Computed values

When a neutral Pb-on-Zn antisite in PbZnO2 (P4/nmm) (32-atom cell) is calculated with DFT-PBEsol, the average outward relaxation of the first-neighbor shell around the defect is 0.173 Å and the maximum host-atom displacement is 0.498 Å.
We ran DFT-r2SCAN on a neutral V_Mg center in La4Mg3Zn intermetallic (Im-3m) (32 atoms per supercell) and found that its average outward relaxation of the first-neighbor shell around the defect is -0.090 Å and its maximum host-atom displacement is 0.103 Å.
We ran rev-vdW-DF2 on a neutral V_Re center in ReNCl4 (I4) (24 atoms per supercell) and found that its average outward relaxation of the first-neighbor shell around the defect is -0.996 Å and its maximum host-atom displacement is 1.370 Å.
We ran DFT-r2SCAN on a neutral Si_Ge center in GeSiO4 (C2221) (24 atoms per supercell) and found that its average outward relaxation of the first-neighbor shell around the defect is -0.122 Å and its maximum host-atom displacement is 0.138 Å.
We ran rev-vdW-DF2 on a neutral Mo_Se center (site 2 of 4) in W3MoSe8 (tungsten molybdenum selenide) (P-6m2) (36 atoms per supercell) and found that its average outward relaxation of the first-neighbor shell around the defect is -0.151 Å and its maximum host-atom displacement is 0.151 Å.
When a neutral Re vacancy in ReSTe (I-4m2) (24-atom cell) is calculated with DFT-PBE, the average outward relaxation of the first-neighbor shell around the defect is -0.106 Å and the maximum host-atom displacement is 0.220 Å.
When a neutral V_S center (3-fold site) in La4MgOS6 (P63mc) (24 atoms per supercell) is calculated with DFT-PBE, the average outward relaxation of the first-neighbor shell around the defect is -0.014 Å and the maximum host-atom displacement is 0.181 Å.
When a neutral P_As center (site 2 of 2) in Al5P3As2 (R3m) (30 atoms per supercell) is calculated with DFT-PBEsol, the average outward relaxation of the first-neighbor shell around the defect is -0.062 Å and the maximum host-atom displacement is 0.064 Å.
We ran DFT-PBEsol on a neutral V_N center (site 3 of 4) in InGaAl2N4 (indium gallium aluminum nitride) (Pm) (32 atoms per supercell) and found that its average outward relaxation of the first-neighbor shell around the defect is 0.017 Å and its maximum host-atom displacement is 0.080 Å.
We ran DFT-PBEsol on a neutral V_C center (site 4 of 4) in Si8C5Ge3 (P-4) (32 atoms per supercell) and found that its average outward relaxation of the first-neighbor shell around the defect is 0.101 Å and its maximum host-atom displacement is 0.128 Å.
When a neutral In vacancy (site 1 of 3) in In3AlPAs3 (P3m1) (32-atom cell) is calculated with DFT-PBEsol, the average outward relaxation of the first-neighbor shell around the defect is -0.297 Å and the maximum host-atom displacement is 0.381 Å.
When a neutral Pt vacancy (4-fold site) in Pt3ZnO6 (Cmmm) (30-atom cell) is calculated with DFT-r2SCAN, the average outward relaxation of the first-neighbor shell around the defect is -0.018 Å and the maximum host-atom displacement is 0.431 Å.
We ran DFT-PBEsol on a neutral Cu-on-Al antisite in Cu3Al (P4/mmm) (32-atom cell) and found that its average outward relaxation of the first-neighbor shell around the defect is -0.014 Å and its maximum host-atom displacement is 0.017 Å.
When a neutral Si_Ge center in Si2GeO6 (C2) (36 atoms per supercell) is calculated with DFT-PBE, the average outward relaxation of the first-neighbor shell around the defect is -0.124 Å and the maximum host-atom displacement is 0.167 Å.
We ran DFT-r2SCAN on a neutral Sb_Ru center in Ru3Sb (ruthenium antimonide) (Pm-3m) (32 atoms per supercell) and found that its average outward relaxation of the first-neighbor shell around the defect is 0.045 Å and its maximum host-atom displacement is 0.188 Å.
When a neutral V_Zr center in ZrTa2C3 (zirconium tantalum carbide) (P-3m1) (24 atoms per supercell) is calculated with DFT-PBEsol, the average outward relaxation of the first-neighbor shell around the defect is 0.049 Å and the maximum host-atom displacement is 0.074 Å.
When a neutral Zn_Zr center in cubic Laves phase ZrZn2 (24 atoms per supercell) is calculated with DFT-PBEsol, the average outward relaxation of the first-neighbor shell around the defect is 0.002 Å and the maximum host-atom displacement is 0.131 Å.
We ran DFT-r2SCAN on a neutral V_Co center in CoSbS (P213) (24 atoms per supercell) and found that its average outward relaxation of the first-neighbor shell around the defect is 0.047 Å and its maximum host-atom displacement is 0.144 Å.
When a neutral Ta_Nb center in HfTa2NbC4 (hafnium tantalum niobium carbide) (Cmmm) (32 atoms per supercell) is calculated with DFT-r2SCAN, the average outward relaxation of the first-neighbor shell around the defect is -0.015 Å and the maximum host-atom displacement is 0.018 Å.
When a neutral V_Sn center (next to 3 Au and 8 Pd) in AgPd6AuSn4 intermetallic (P-3m1) (36 atoms per supercell) is calculated with DFT-PBE, the average outward relaxation of the first-neighbor shell around the defect is -0.014 Å and the maximum host-atom displacement is 0.734 Å.
We ran DFT-PBE on a neutral P_B center (3-fold site) in B2NP (P3m1) (36 atoms per supercell) and found that its average outward relaxation of the first-neighbor shell around the defect is 0.363 Å and its maximum host-atom displacement is 0.368 Å.
When a neutral V_Al center (site 2 of 3) in InAl3O6 (indium aluminum oxide) (R3) (40 atoms per supercell) is calculated with DFT-PBEsol, the average outward relaxation of the first-neighbor shell around the defect is 0.172 Å and the maximum host-atom displacement is 0.198 Å.
We ran DFT (LDA) on a neutral V_Al center (site 4 of 4) in Co3Al8 intermetallic (C2/m) (33 atoms per supercell) and found that its average outward relaxation of the first-neighbor shell around the defect is -0.096 Å and its maximum host-atom displacement is 1.199 Å.
When a neutral V_Si center (site 1 of 3) in Ti4Si3Ge (P2/m) (32 atoms per supercell) is calculated with DFT-PBEsol, the average outward relaxation of the first-neighbor shell around the defect is -0.017 Å and the maximum host-atom displacement is 0.105 Å.
When a neutral V_Ta center in TaWCo3Cu intermetallic (R3m) (24 atoms per supercell) is calculated with DFT (LDA), the average outward relaxation of the first-neighbor shell around the defect is -0.024 Å and the maximum host-atom displacement is 0.315 Å.
We ran DFT-PBEsol on a neutral Se_Te center in Zn2SeTe (Cm) (biaxially strained by -1.5% in the (11-20) plane, cell of 32 atoms) and found that its average outward relaxation of the first-neighbor shell around the defect is -0.135 Å and its maximum host-atom displacement is 0.141 Å.
When a neutral V_Ir center in Ir2Pb2O7 (iridium lead oxide) (Fd-3m) (44 atoms per supercell) is calculated with DFT-PBEsol, the average outward relaxation of the first-neighbor shell around the defect is 0.196 Å and the maximum host-atom displacement is 0.230 Å.
When a neutral Cd vacancy (next to 3 S and 1 Se) in Cd3S2Se (P3m1) (24-atom cell) is calculated with DFT-PBEsol, the average outward relaxation of the first-neighbor shell around the defect is -0.128 Å and the maximum host-atom displacement is 0.275 Å.
When a neutral V_Mn center in Li2CdMn3O8 (lithium cadmium manganese oxide) (R-3m) (28 atoms per supercell) is calculated with DFT-PBE, the average outward relaxation of the first-neighbor shell around the defect is 0.229 Å and the maximum host-atom displacement is 0.394 Å.
When a neutral Al vacancy (next to 1 As and 3 P) in Al5P4As (Cm) (30-atom cell) is calculated with DFT-r2SCAN, the average outward relaxation of the first-neighbor shell around the defect is 0.005 Å and the maximum host-atom displacement is 0.101 Å.
When a neutral V_O center (site 1 of 2) in BaSnO3 (barium tin oxide) (Cmmm) (biaxially strained by -1.2% in the (110) plane, cell of 30 atoms) is calculated with DFT-PBE, the average outward relaxation of the first-neighbor shell around the defect is -0.098 Å and the maximum host-atom displacement is 0.149 Å.
We ran DFT-PBE on a neutral Cl vacancy (next to 2 Ag and 4 Na) in NaAg3Cl2Br2 (P4mm) (32-atom cell) and found that its average outward relaxation of the first-neighbor shell around the defect is 0.149 Å and its maximum host-atom displacement is 0.352 Å.